DFT results

Crystal, Case, Method, Remark, ²⁹Si A-tensor principal component of least magnitude [MHz], ²⁹Si A-tensor principal component of second-largest magnitude [MHz], ²⁹Si HF tensor principal value A_ii (largest in magnitude) [MHz]
Si, "substitutional manganese, charge 0, spin 3/2, about C3v symmetry, nucleus: Si with 4 Si at 2.33 to 2.36 Å, 3.96 Å from the atom with the most spin, mean of 3 alike", HSE06, may be spin-contaminated; the isotropic part lacks core polarization, -6.41, -6.58, -9.16